Simulation summary

When a defect pair of a La-on-Zr substitution and a Ti-on-Zr substitution (La_{Zr}–Ti_{Zr}) in m-zirconium dioxide (charge -2, spin 1/2, about C1 symmetry, nucleus: Zr with 7 O at 2.05 to 2.32 Å, 3.55 Å from the atom with the most spin) is calculated with DD-PBE0 on HSE06 geometries (remark: hardly checked against measurements for such a metal; the isotropic part is numerically unsure by about 3 MHz; the isotropic part lacks core polarization), the isotropic ⁹¹Zr hyperfine coupling a is -4.18 MHz. When a defect pair of a Ti-on-Hf substitution and H at an interstitial site (Ti_{Hf}–H_{i}) in ordered Hf0.5Zr0.5O2 (Pc) (polar orthorhombic phase, Hf and Zr in alternate (001) planes, charge 0, spin 1/2, about C1 symmetry, nucleus: Zr with 7 O at 2.04 to 2.26 Å, 3.33 Å from the atom with the most spin) is calculated with HSE06 hybrid DFT (remark: hardly checked against measurements for such a metal; the isotropic part is numerically unsure by about 3 MHz; the isotropic part lacks core polarization), the isotropic ⁹¹Zr hyperfine coupling a is -4.46 MHz.